Calculated properties

According to transition-state theory on RPBE, a single Al adatom on Pt(111) under 3% of biaxial compression (remark: not checked against measurements; probably depends on the cell's size; the prefactor is assumed, and may be tenfold off) has a rate per path of hopping in the easiest direction (25 °C) of 3.3e+09 s⁻¹, a rate per path of hopping in the easiest direction (100 °C) of 1.9e+10 s⁻¹, a rate per path of hopping in the easiest direction (250 °C) of 1.5e+11 s⁻¹ and a rate per path of hopping in the easiest direction (400 °C) of 4.9e+11 s⁻¹.

At the transition-state theory on r2SCAN+rVV10 level, the Cu monomer on Al(111) with a quarter of the first-layer atoms replaced by Zr (remark: not checked against measurements; the adatom is metastable, as it's lower once it enters or rearranges the surface; the added element's arrangement is assumed) shows a rate per path of hopping in the easiest direction (25 °C) of 1.1e+10 s⁻¹, a rate per path of hopping in the easiest direction (100 °C) of 3.5e+10 s⁻¹ and a rate per path of hopping in the easiest direction (250 °C) of 1.3e+11 s⁻¹.

According to transition-state theory on r2SCAN+rVV10, a lone In ad-atom on Ag(100) (remark: this method missed its lab check on barriers) has a rate per path of hopping in the easiest direction (25 °C) of 4.3e+06 s⁻¹, a rate per path of hopping in the easiest direction (100 °C) of 6.1e+07 s⁻¹, a rate per path of hopping in the easiest direction (250 °C) of 1.2e+09 s⁻¹ and a rate per path of hopping in the easiest direction (400 °C) of 6.6e+09 s⁻¹.

According to transition-state theory on r2SCAN+rVV10 with PBEsol's prefactor, a single adsorbed platinum atom on (111)-oriented rhodium strained 1.5% in biaxial tension (remark: not checked against measurements; the slab's magnetism may be an artefact) has a rate per path of hopping in the easiest direction (25 °C) of 8.2e+08 s⁻¹, a rate per path of hopping in the easiest direction (100 °C) of 3.7e+09 s⁻¹, a rate per path of hopping in the easiest direction (250 °C) of 2e+10 s⁻¹ and a rate per path of hopping in the easiest direction (400 °C) of 5.3e+10 s⁻¹.